Au3La2Zn2 [Cmcm] | r²SCAN | reflectivity (450 nm): 53 % | reflectivity (550 nm): 58 % | reflectivity (633 nm): 60 % | reflectivity (650 nm): 62 %
BInPt3 [R-3m] | r²SCAN | reflectivity (450 nm): 56 % | reflectivity (550 nm): 53 % | reflectivity (633 nm): 54 % | reflectivity (650 nm): 55 %
MoRuV2 [P4/mmm] | r²SCAN | reflectivity (450 nm): 59 % | reflectivity (550 nm): 60 % | reflectivity (633 nm): 64 % | reflectivity (650 nm): 64 %
Ni8Sc [I4/mmm] | r²SCAN | reflectivity (450 nm): 58 % | reflectivity (550 nm): 62 % | reflectivity (633 nm): 62 % | reflectivity (650 nm): 62 %
Bi4PdPt [P4/mmm] | r2SCAN+rVV10 | reflectivity (450 nm): 63 % | reflectivity (550 nm): 55 % | reflectivity (633 nm): 54 % | reflectivity (650 nm): 55 %
CCuNb3 [Cmcm] | r²SCAN | reflectivity (450 nm): 48 % | reflectivity (550 nm): 55 % | reflectivity (633 nm): 58 % | reflectivity (650 nm): 58 %
Ge2SSc3 [Immm] | r²SCAN | reflectivity (450 nm): 42 % | reflectivity (550 nm): 40 % | reflectivity (633 nm): 41 % | reflectivity (650 nm): 42 %
Al4Au3Ca2Si [P-4m2] | r²SCAN | reflectivity (450 nm): 51 % | reflectivity (550 nm): 54 % | reflectivity (633 nm): 60 % | reflectivity (650 nm): 59 %
IrLiSc2 [Fm-3m] | r²SCAN | reflectivity (450 nm): 37 % | reflectivity (550 nm): 44 % | reflectivity (633 nm): 41 % | reflectivity (650 nm): 41 %
InLa2Rh [Pnma] | r²SCAN | reflectivity (450 nm): 47 % | reflectivity (550 nm): 48 % | reflectivity (633 nm): 48 % | reflectivity (650 nm): 48 %
Ca3Mg2Au2P4 [P-3m1] | r²SCAN | reflectivity (450 nm): 36 % | reflectivity (550 nm): 39 % | reflectivity (633 nm): 34 % | reflectivity (650 nm): 33 %
LaSc3 [Imm2] | r²SCAN | reflectivity (450 nm): 62 % | reflectivity (550 nm): 63 % | reflectivity (633 nm): 62 % | reflectivity (650 nm): 62 %
Ba5Si3F [I4/mcm] | r²SCAN | reflectivity (450 nm): 37 % | reflectivity (550 nm): 44 % | reflectivity (633 nm): 46 % | reflectivity (650 nm): 47 %
Ge2Hf2Ir [C2/m] | r²SCAN | reflectivity (450 nm): 50 % | reflectivity (550 nm): 50 % | reflectivity (633 nm): 50 % | reflectivity (650 nm): 50 %
Ir7Sc3Si4 [C2/m] | r²SCAN | reflectivity (450 nm): 49 % | reflectivity (550 nm): 50 % | reflectivity (633 nm): 53 % | reflectivity (650 nm): 53 %
Pa2ZnSi3 [P-6m2] | r²SCAN | reflectivity (450 nm): 50 % | reflectivity (550 nm): 47 % | reflectivity (633 nm): 47 % | reflectivity (650 nm): 47 %